Calculated properties

Compound & Space group & Functional & Shear modulus [GPa] & Young's modulus [GPa] & Poisson ratio & Density [g/cm³] & Hydrostatic bulk modulus [GPa] & Universal anisotropy index & measured \\
\hline
LaThN$_{2}$I & P2$_{1}$/m & r2SCAN+rVV10 & 16.4 & 44.6 & 0.36 & 6.83 & 48.7 & 46 & - \\
NaCl-type tin monophosphide & - & r2SCAN & 49.5 & 124 & 0.25 & 5.81 & 82.1 & 0.37 & density = 5.86 g/cm³ (NaCl type, high-pressure phase quenched to ambient, powder X-ray diffraction) \\
RuPS & P2$_{1}$ & r2SCAN & 125 & 304 & 0.22 & 6.01 & 179 & 0.38 & RuPS (arsenopyrite type, P21/c): density = 6.04 g/cm³ (298 K, X-ray density) \\
KSbSe$_{2}$ & P-1 & r2SCAN+rVV10 & 10.9 & 27.9 & 0.28 & 4.38 & 20.1 & 1.6 & - \\
aluminum zirconium selenide AlZr$_{4}$Se$_{8}$ & F-43m & r2SCAN & 27.3 & 71.3 & 0.31 & 5.33 & 61.0 & 0.02 & - \\
potassium calcium rhodium hydride KCaRhH$_{6}$ & F-43m & r2SCAN & 21.8 & 55.2 & 0.27 & 2.95 & 39.2 & 0.11 & - \\
Ti-W-Zn compound Ti$_{2}$WZn & P4/mmm & r2SCAN & 58.1 & 154 & 0.33 & 9.08 & 145 & 0.24 & - \\
silver nickel cobalt oxide AgNiCo$_{3}$O$_{8}$ & C2/m & r2SCAN+U & 40.4 & 106 & 0.32 & 5.26 & 80.7 & 6.2 & - \\